Computed values

r²SCAN+rVV10 run on calcium chromium telluride (CaCr2Te4) in Fd-3m finished: maximum magnetic moment on an individual atom = 3.26 Bohr magnetons, μ0M = 0.33 T, E(lowest non-FM order) − E(FM) = 26 meV per magnetic atom
r²SCAN+U run on NaSr6Ni3O12 in C2 finished: formation energy per atom = -2.20 eV per atom
HSE run on lead tin molybdenum oxide (PbSnMoO6) in P3 finished: calculated smallest direct band-gap energy Eg,dir = 2.59 eV
r²SCAN run on lead hafnium rhenium oxide (Pb2HfReO6) in C2/m, (20-1) surface plane finished: γ_surf = 1.04 J/m²
r²SCAN+rVV10 run on copper bismuth antimonide (CuBiSb2) in P-3m1 finished: average volume per atom = 25.3 Å^3/atom
GGA-PBEsol run on lithium vanadium molybdenum nitride (LiV2Mo4N8) in Cmcm finished: theoretical density = 7.10 g/cm^3, energy above the convex hull of competing phases = 42 meV per atom, electronic DOS g(EF) = 0.43 per eV per atom
r²SCAN run on copper magnesium oxide (Cu6MgO8) in Fm-3m (remark: the magnetic order is undecided) finished: maximum magnetic moment on an individual atom = 0.46 Bohr magnetons, μ0M = 0.13 T, magnitude of the spin polarization at the Fermi level = 64 %, E(lowest non-FM order) − E(FM) = -12 meV per magnetic atom
r²SCAN run on intermetallic MgCu in Pm-3m finished: formation energy per atom = -0.06 eV per atom
r²SCAN run on tantalum rhenium boride (TaReB) in P-62m finished: total magnetic moment per atom = 0.00 μB/atom
r²SCAN run on zirconium niobium nitride (Zr3Nb4N8) in Cm finished: formation energy per atom = -1.50 eV per atom
HSE run on yttrium beryllium zirconium oxide (Y2Be2ZrO7) in C2/c finished: calculated smallest direct band-gap energy Eg,dir = 5.09 eV, calculated Eg (with SOC) = 4.78 eV
r²SCAN+rVV10 run on K3TiMn2As3S in Cm finished: maximum magnetic moment on an individual atom = 4.12 Bohr magnetons, μ0M = 0.00 T, E(lowest non-FM order) − E(FM) = -64 meV per magnetic atom